DFT results

With evGW0@r2SCAN, we obtain for tetragonal SrHfO₃ a theoretical bandgap of 6.38 eV. As measured, SrHfO3 (cubic perovskite, Pm-3m) has a band gap of 6.1 eV.